First-principles data

## the gas-phase dissociative electron attachment e⁻ + GaMe(OtBu) → Ga(OtBu) + CH3⁻
ωB97M-V//ωB97X-D3(BJ) results
remark: not checked against measurements
thermochemical reaction threshold ΔE(0 K): 0.81 eV

## AlH2⁻ + F dissociation channel of electron attachment to an isolated AlH2F molecule
r2SCAN-D4//ωB97X-D3(BJ) results
remark: not checked against measurements
thermochemical reaction threshold ΔE(0 K): 5.72 eV

## gas-phase dissociative ionization e⁻ + iPr-fmd → (CH3)2CHNCHNC(CH3)2⁺ + H + 2 e⁻, parent molecule: the neutral radical of the N,N'-diisopropylformamidinato ligand
r2SCAN-D4//ωB97X-D3(BJ) results
remark: not checked against measurements
thermochemical reaction threshold ΔE(0 K): 9.33 eV

## gas-phase dissociative electron attachment e⁻ + SiMe3(NiPr2) → SiMe2(NiPr2)⁻ + CH3
PBE0-D3(BJ)//ωB97X-D3(BJ) results
remark: not checked against measurements
thermochemical reaction threshold ΔE(0 K): 2.88 eV

## gas-phase dissociative ionization e⁻ + toluene → C7H7⁺ (SMILES Cc1[c]cccc1) + H + 2 e⁻
B2GP-PLYP-D3(BJ)//ωB97X-D3(BJ) results
remark: this method's mean absolute error is over its lab check's limit
thermochemical reaction threshold ΔE(0 K): 12.66 eV

## gas-phase dissociative electron attachment e⁻ + HfCl2(OMe)2 → HfCl(OMe)2⁻ + Cl
ωB97M-V//ωB97X-D3(BJ) results
remark: not checked against measurements
thermochemical reaction threshold ΔE(0 K): 4.74 eV

## gas-phase dissociative ionization e⁻ + SiCl2(OiPr) → SiCl(OiPr) + Cl⁺ + 2 e⁻
B2GP-PLYP-D3(BJ)//ωB97X-D3(BJ) results
remark: not checked against measurements
thermochemical reaction threshold ΔE(0 K): 15.58 eV

## the gas-phase dissociative electron attachment e⁻ + NbF4Cl → NbF4⁻ + Cl
PBE0-D3(BJ)//ωB97X-D3(BJ) results
remark: not checked against measurements
thermochemical reaction threshold ΔE(0 K): 2.22 eV

## gas-phase dissociative electron attachment e⁻ + Ta(NtBu)(NEt2)2 → Ta(NEt2)2 + NtBu⁻
B2GP-PLYP-D3(BJ)//ωB97X-D3(BJ) results
remark: not checked against measurements
thermochemical reaction threshold ΔE(0 K): 5.93 eV

## the gas-phase dissociative electron attachment e⁻ + GeMe3(vinyl) → GeMe3⁻ + C2H3
ωB97M-V//ωB97X-D3(BJ) results
remark: not checked against measurements
thermochemical reaction threshold ΔE(0 K): 2.56 eV

## the gas-phase dissociative electron attachment e⁻ + CFBr2I → CFBrI + Br⁻
CCSD(T)//ωB97X-D3(BJ) results
remark: not checked against measurements
thermochemical reaction threshold ΔE(0 K): -0.80 eV

## dissociative electron ionisation of an isolated RhClBr2 molecule into RhClBr⁺, atomic bromine and 2 outgoing electrons
CCSD(T)//ωB97X-D3(BJ) results
remark: not checked against measurements; a ground state's spin is unsure
thermochemical reaction threshold ΔE(0 K): 11.55 eV

## the gas-phase dissociative ionization e⁻ + RuFCl → RuCl + F⁺ + 2 e⁻
PBE0-D3(BJ)//ωB97X-D3(BJ) results
remark: not checked against measurements
thermochemical reaction threshold ΔE(0 K): 22.24 eV

## dissociative electron ionisation of an isolated HfF4(OH2) molecule into HfF3(OH2)⁺, atomic fluorine and 2 outgoing electrons
r2SCAN-D4//ωB97X-D3(BJ) results
remark: not checked against measurements
thermochemical reaction threshold ΔE(0 K): 13.14 eV

## dissociative electron ionisation of an isolated RuFCl molecule giving neutral RuF, Cl⁺ and 2 outgoing electrons
B2GP-PLYP-D3(BJ)//ωB97X-D3(BJ) results
remark: not checked against measurements
thermochemical reaction threshold ΔE(0 K): 17.12 eV

## formation of the weakly bound complex SnH2⁺ plus free AsH3 and 2 outgoing electrons by electron impact on gas-phase SnH2(AsH3)
ωB97M-V//ωB97X-D3(BJ) results
remark: not checked against measurements
thermochemical reaction threshold ΔE(0 K): 8.17 eV